DFT results

SevenNet-0 (machine-learned potential) predicts that Li<sub>2</sub>BiSbSe<sub>4</sub> (P2/m, No. 10) (remark: without LO-TO splitting) has a highest zone-center phonon of 213 cm-1.

PBEsol+D3(BJ) gives H<sub>5</sub>NBr<sub>2</sub> (Imm2, No. 44) (remark: without LO-TO splitting) a highest zone-center phonon of 3091 cm-1.

LDA predicts that AlBSb2 (P-4m2) (remark: without LO-TO splitting) has a highest zone-center phonon of 543 cm-1.

r²SCAN+D3(BJ) gives NbMoSe<sub>3</sub>Te (P3m1, No. 156) (-1% biaxial strain in the (0001) plane) (remark: without LO-TO splitting) a highest zone-center phonon of 314 cm-1.

rev-vdW-DF2 gives CaSn<sub>2</sub>N<sub>2</sub> (R-3m, No. 166) (remark: without LO-TO splitting) a highest zone-center phonon of 531 cm-1.

PET-OMAD-S (machine-learned potential) predicts that LaZrSi (P4/nmm, No. 129) (remark: without LO-TO splitting) has a highest zone-center phonon of 273 cm-1.

HSE gives NiZrF6 (Fm-3m) (+0.75% biaxial strain in the (001) plane) (remark: without LO-TO splitting) a highest zone-center phonon of 657 cm-1.

HSE predicts that M'-type GdTaO<sub>4</sub> (+2% biaxial strain in the (001) plane, other dimensions held) (remark: without LO-TO splitting) has a highest zone-center phonon of 797 cm-1.

HSE predicts that BaCuZnIn (R3m, No. 160) (remark: without LO-TO splitting) has a highest zone-center phonon of 172 cm-1.

r²SCAN gives MgSnAsP (I2<sub>1</sub>2<sub>1</sub>2<sub>1</sub>, No. 24) (on the lattice of MgGeAsP) (remark: without LO-TO splitting) a highest zone-center phonon of 413 cm-1.

LDA predicts that AuTlBr4 (C2/m) (-2.25% biaxial strain in the (010) plane, other dimensions held) (remark: doubtful: differences from other cells or methods may come from unequal k-meshes, smearings or other settings; without LO-TO splitting) has a highest zone-center phonon of 238 cm-1.

GAM gives AgIrS<sub>2</sub> (P-3m1, No. 164) (remark: without LO-TO splitting) a highest zone-center phonon of 302 cm-1.